DFT results

compound, system, theory, result
intermediate of the gas-phase ligand exchange Ir(acac)(CO)2 + Al(CH3)2Cl → IrCl(CO)2 + Al(acac)(CH3)2, "singlet, with both the old and the new bonds; acac: acetylacetonate", ωB97X-D3(BJ), d(Ir–O) for the bond broken by the reaction 2.05 Å; Mayer bond order of the Ir–O bond broken in the reaction 0.36; d(Al–Cl) for the bond broken by the reaction 2.35 Å; Mayer bond order of the Al–Cl bond broken in the reaction 0.57; d(Ir–Cl) for the bond formed by the reaction 2.38 Å; Ir–Cl Mayer BO (bond made in the reaction) 0.50
the transition state of the gas-phase protolysis Ir(acac)3 + HCl → Ir(acac)2Cl + Hacac, "singlet path; Hacac: acetylacetone (enol), acac: acetylacetonate", ωB97X-D3(BJ), breaking Ir–O bond length 2.08 Å; Mayer bond index of the breaking Ir···O bond 0.57; breaking H–Cl bond length 1.74 Å; Mayer bond index of the breaking H···Cl bond 0.33; interatomic distance R(Ir-Cl) of the incipient bond 3.09 Å; Mayer bond order between the bond-forming Ir and Cl atoms 0.31
gas-phase protolysis Ir(MeCp)(cod) + HCOOH → Ir(HCOO)(cod) + MeCpH, "MeCpH: 1-methylcyclopentadiene, cod: 1,5-cyclooctadiene", ωB97X-D3(BJ), length of the newly formed Ir–O bond in the first product 2.15 Å; Mayer bond order (MBO) of the newly formed Ir–O bond in the first product 0.79; Hirshfeld charge q(Ir) in the first product 0.23 e; newly formed H–C bond distance in product 2 1.11 Å; Mayer bond index for the H-C bond formed in the second product 0.92
gas-phase silylation Ir(acac)(cod) + Si2H6 → Ir(SiH3)(cod) + SiH3OC(CH3)(CHC(CH3)(O)), "acac: acetylacetonate, cod: 1,5-cyclooctadiene", ωB97X-D3(BJ), length of the reacting Ir–O bond in the first reactant 2.06 Å; BO_Mayer(Ir–O) of the reacting bond in reactant 1 0.87; Hirshfeld stockholder charge of the first reactant's iridium atom 0.20 e; length of the reacting Si–Si bond in the second reactant 2.33 Å; Mayer bond order of the reacting Si–Si bond in the second reactant 0.95; Hirshfeld stockholder charge on the Si atom where the second reactant reacts 0.2 e
gaseous Ir(OH)3⁻, "doublet, anion of: trihydroxoiridium", ωB97X-D3(BJ), Ir–O distance (center to ligand) 1.969 Å; minimum O-Ir-O angle 92 deg; largest O–Ir–O bond angle 177 deg
gaseous IrOF4, name: tetrafluorooxoiridium, ωB97X-D3(BJ), R_Ir–O 1.654 Å; shortest central atom–ligand distance d(Ir–F) 1.824 Å; largest Ir–F separation between centre and ligand 1.900 Å; minimum F-Ir-F angle 87 deg; largest F–Ir–F bond angle 167 deg; narrowest F–Ir–O angle 96 deg
gaseous Ir(hfac)(cod)⁻, "doublet, anion of: (1,5-cyclooctadiene)(hexafluoroacetylacetonato)iridium", ωB97X-D3(BJ), Ir–O distance (center to ligand) 2.037 Å; shortest central atom–ligand distance d(Ir–C) 2.070 Å; largest Ir–C separation between centre and ligand 2.086 Å; angle O-Ir-O 93 deg; O-Ir-cod angle 134 degrees
gaseous Ir(hfac), name: (hexafluoroacetylacetonato)iridium, ωB97X-D3(BJ), Ir–O distance (center to ligand) 1.909 Å; angle O-Ir-O 101 deg
gaseous IrO4⁺, "singlet, cation of: iridium tetroxide", ωB97X-D3(BJ), Ir–O distance (center to ligand) 1.669 Å; angle O-Ir-O 109 deg
gaseous IrOCl4⁻, "triplet, anion of: tetrachlorooxoiridium", ωB97X-D3(BJ), R_Ir–O 1.720 Å; Ir–Cl distance (center to ligand) 2.310 Å; minimum Cl-Ir-Cl angle 88 deg; largest Cl–Ir–Cl bond angle 162 deg; θ_Cl-Ir-O 99 deg
the product complex of the gas-phase protolysis Ir(acac)3 + HCl → Ir(acac)2Cl + Hacac, "singlet; Hacac: acetylacetone (enol), acac: acetylacetonate", ωB97X-D3(BJ), d(Ir–O) for the bond broken by the reaction 2.06 Å; Mayer bond order of the Ir–O bond broken in the reaction 0.38; d(H–Cl) for the bond broken by the reaction 4.17 Å; Mayer bond order of the H–Cl bond broken in the reaction 0.00; d(Ir–Cl) for the bond formed by the reaction 2.33 Å; Ir–Cl Mayer BO (bond made in the reaction) 0.80
gaseous IrO2Cl2⁻, "singlet, anion of: dichlorodioxoiridium", ωB97X-D3(BJ), Ir–O distance (center to ligand) 1.689 Å; Ir–Cl distance (center to ligand) 2.371 Å; angle Cl-Ir-Cl 180 deg; θ_Cl-Ir-O 90 deg; angle O-Ir-O 180 deg